DFT results

At the HSE06 level, Sb_Sn in SnSiO4 (No. 20) (1-in-4 replacement) shows a calculated largest spacing between adjacent energy levels near the Fermi level of 1.857 eV, a calculated electronic gap between occupied and empty levels of 1.852 eV, a total spin magnetic moment of the cell of 1 Bohr magnetons and a max. atomic spin moment ms of 0.238 Bohr magnetons.